Formula; Symmetry; System; Theory; Result
trigonal TaW₅; P3̄m1; -; HSE06 hybrid DFT; density of states within about 0.2 eV of the Fermi level 0.248 states/eV per atom
TiV2Ru; F-43m; at 9 GPa; MS2; "density of states within about 0.2 eV of the Fermi level 1.104 states/eV per atom; mean Fermi velocity 3.932 10⁵ m/s"